Calculated properties

crystal & case & method & remark & result \\
\hline
native oxide of tungsten, modeled as amorphous WO$_3$ with 4.1 OH per nm² & reaction Hf(NMe2)4 → HfC8H24N4(H2)* (in which the surface's O-H bond parts, with what it took from the surface in brackets; Hf(NMe2)4 = tetrakis(dimethylamido)hafnium) at a full inhibitor layer of acetic acid (bound by AcOH + OH* → C2H3O2* + H2O; 3.4 per nm²), less one molecule per cell,, simulation cell cross-section 1.46 nm² & r2SCAN+rVV10 & one patch of a glass that a learned potential made & shorter of the two N-H distances involved in the reaction at the transition state 1.91 angstrom; max of the two reacting N-H distances at the TS 3.39 angstrom; shorter of the two O-H distances involved in the reaction at the transition state 0.98 angstrom; max of the two reacting O-H distances at the TS 1.01 angstrom \\
amorphous HfO2 with 6.7 OH per nm² & reaction Hf(NMe2)4 → HfC8H24N4(H)* (in which the surface's O-H bond parts, with what it took from the surface in brackets; Hf(NMe2)4 = tetrakis(dimethylamido)hafnium) at a full inhibitor layer of chlorotrimethylsilane (bound by SiMe3Cl + H* → SiC3H9* + HCl; 2.5 per nm²), 1.19 nm² cell & r2SCAN+rVV10 & one patch of a glass that a learned potential made & N–H distance of the forming or breaking bond in the activated complex 1.32 angstrom; O–H distance of the forming or breaking bond in the activated complex 1.21 angstrom \\